tetragonal PdCoSi(100) (P4/nmm, no. 129), 10.5 Å thin film | r²SCAN+rVV10 (remark: doubtful: it includes the strain energy of another functional's geometry) | specific surface energy: 2.23 J m⁻²